LaCu4P3 [No. 123], As-for-P substitution (4-fold site), substituted fraction x = 1/12
functional: DFT (LDA)
remark: doubtful: it includes the strain energy of another functional's geometry
substitution energy E_sub: 0.32 eV

InGaS3 [No. 169], Nb-for-In substitution, substituted fraction x = 1/6
functional: DFT-r2SCAN
substitution energy E_sub: 0.07 eV

wolframite-type indium vanadate [No. 13], C-for-O substitution (4-fold site), substituted fraction x = 1/32
functional: DFT-HSE06
remark: doubtful: the cells may differ in a second way, such as a distortion that only some of them made, so their differences needn't come from the stated change
substitution energy E_sub: 5.29 eV

NaCl-type gallium telluride, Si-for-Ga substitution, substituted fraction x = 1/27
functional: DFT-PBEsol
substitution energy E_sub: 0.81 eV

Cd5HgSe4Te2 [No. 8], As-for-Te substitution (next to 3 Cd and 1 Hg), substituted fraction x = 1/6
functional: r2SCAN+D3(BJ)
substitution energy E_sub: 1.37 eV

Y2Sc3AlN6 [No. 5], Mg-for-Sc substitution (site 2 of 3), substituted fraction x = 1/12
functional: DFT-PBEsol
substitution energy E_sub: 3.23 eV

AuAg2 [No. 139], Pt-for-Ag substitution, substituted fraction x = 1/18
functional: DFT-r2SCAN
remark: doubtful
substitution energy E_sub: -0.13 eV

Sr2Pd [No. 139], Pt-for-Pd substitution, substituted fraction x = 1/9
functional: r2SCAN+SOC
remark: doubtful: it includes the strain energy of another functional's geometry
substitution energy E_sub: -0.59 eV

SrPt2CuSi2 [No. 164], As-for-Si substitution, substituted fraction x = 1/8
functional: SOGGA
remark: doubtful: it includes the strain energy of another functional's geometry
substitution energy E_sub: 0.60 eV

Ca2GeSiN4 [No. 82], Bi-for-Si substitution, substituted fraction x = 1/4
functional: DFT-HSE06
remark: doubtful: it includes the strain energy of another functional's geometry
substitution energy E_sub: 7.16 eV

ScCu2InO4 [No. 12], Ag-for-Cu substitution (site 2 of 3), substituted fraction x = 1/8
functional: DFT-PBEsol
substitution energy E_sub: 0.60 eV

Mo6TlS8 [R-3], Cl substituting for S (3-fold site), 1 in 16
functional: DFT-PBEsol
substitution energy E_sub: -0.26 eV

TaPd2 [No. 71], Ag-for-Ta substitution, substituted fraction x = 1/9
functional: DFT-r2SCAN
substitution energy E_sub: 1.38 eV

RuZnSn4 [No. 140], Ag-for-Ru substitution, substituted fraction x = 1/4
functional: DFT-HSE06
substitution energy E_sub: 2.77 eV

Ga3AlPAs3 [No. 25], Cd-for-Ga substitution (next to 3 As and 1 P), substituted fraction x = 1/12
functional: DFT-PBEsol
remark: doubtful
substitution energy E_sub: 1.14 eV

In6P2AsSb3 [No. 6], Bi-for-Sb substitution (site 3 of 3), substituted fraction x = 1/6
functional: DFT-PBEsol
substitution energy E_sub: 0.38 eV

In2GaP2As [No. 164], Se-for-As substitution, substituted fraction x = 1/4
functional: BEEF-vdW
substitution energy E_sub: -1.08 eV

SiSn [No. 6], Bi-for-Sn substitution (site 3 of 6), substituted fraction x = 1/12
functional: vdW-DF2
remark: doubtful
substitution energy E_sub: 0.42 eV

HfCr2Al5 [No. 12], Ti-for-Hf substitution, substituted fraction x = 1/4
functional: vdW-DF2
remark: doubtful: it includes the strain energy of another functional's geometry
substitution energy E_sub: -1.74 eV

Ti5Si3 [P63/mcm], Ag substituting for Ti (8-fold site), 1 in 30
functional: DFT-PBEsol
substitution energy E_sub: 2.38 eV

TaGe2 [P3212], Li substituting for Ge, 1 in 18
functional: r2SCAN+rVV10
remark: doubtful: it includes the strain energy of another functional's geometry
substitution energy E_sub: 0.00 eV

Mg3Ta6O11 [No. 164], Se-for-O substitution (next to 4 Ta), substituted fraction x = 1/22
functional: DFT-PBEsol
substitution energy E_sub: 6.15 eV

chalcopyrite copper aluminum diselenide, Sn-for-Se substitution, substituted fraction x = 1/16
functional: r2SCAN+D3(BJ)
substitution energy E_sub: 3.37 eV

Zn8S3Se2Te3 [No. 6], Sb-for-Se substitution (site 2 of 2), substituted fraction x = 1/4
functional: SevenNet-0 (machine-learned potential)
substitution energy E_sub: 1.54 eV

Cu2InGaSe4 [No. 121], Zn-for-Ga substitution, substituted fraction x = 1/4
functional: GAM
substitution energy E_sub: 0.47 eV

M-yttrium niobate, La-for-Y substitution, substituted fraction x = 1/8
functional: vdW-DF3-opt2
substitution energy E_sub: 0.47 eV

InGa2P2Sb [Imm2], Se substituting for P (next to 4 Ga), 1 in 10
functional: DFT-r2SCAN
substitution energy E_sub: 0.37 eV

FrRb4H5 [No. 71], F-for-H substitution (site 1 of 3), substituted fraction x = 1/15
functional: r2SCAN+D4
substitution energy E_sub: -5.15 eV

G-phase MnAl12, Ta-for-Mn substitution, substituted fraction x = 1/4
functional: r2SCAN-L
substitution energy E_sub: 0.58 eV

FeCo2NiSe6 [No. 146], Mn-for-Co substitution (site 2 of 2), substituted fraction x = 1/6
functional: SevenNet-0 (machine-learned potential)
substitution energy E_sub: -0.11 eV

Hf5Al11 [No. 99], Ni-for-Al substitution (site 2 of 7), substituted fraction x = 1/22
functional: DFT-PBEsol
substitution energy E_sub: -0.18 eV

BaPdZnSb2 [Cmme], P substituting for Sb (4-fold site), 1 in 12
functional: PET-MAD-S 1.6 (machine-learned potential)
substitution energy E_sub: 0.28 eV